{"formula": "orthorhombic Ta2InSe2S2(100) surface", "sg": "Imm2", "case": "6.8 Å thick", "xc": "HSE06", "electron affinity [eV]": 4.4}
{"formula": "Pb2STe", "sg": "R3m", "case": "(11-20) surface, 12.8 Å film", "xc": "r²SCAN+rVV10+SOC", "electron affinity [eV]": 3.8}